| Formula | Symmetry | Functional | Volume [Å^3/atom] |
|---|---|---|---|
| SbH4Br | P4/nmm | r2SCAN+D3(BJ) | 14.9 |
| GaRhYCa | Amm2 | PET-OMAD-S (machine-learned potential) | 22.5 |
| Co2La3Ge4 | C2/m | SevenNet-0 (machine-learned potential) | 21.4 |
| AgCu3Ge2S6 | P1 | DFT (PBEsol) | 18.8 |
| Al2CuNiCo | P3m1 | DFT (PBEsol) | 12.9 |
| Ga2Cd5Mg | Amm2 | r2SCAN meta-GGA | 20.8 |
| TiV2Mn | Immm | HSE06 hybrid DFT | 13.0 |
| GaAl3In6P10 | C2 | HSE06 hybrid DFT | 23.4 |